r2SCAN gives HfCo₂Ni (space group P4/mmm) a volume of 12.8 Å³/atom. r2SCAN+rVV10 gives Ca₂SnBi₆ (space group C2/m) a volume of 30.9 Å³/atom. r2SCAN gives CrCoP₂ (space group Pmc2₁) a volume of 12.0 Å³/atom. r2SCAN+rVV10 predicts that Cs₄Sn₃Br₁₀ (space group I4/mmm) has a volume of 39.9 Å³/atom.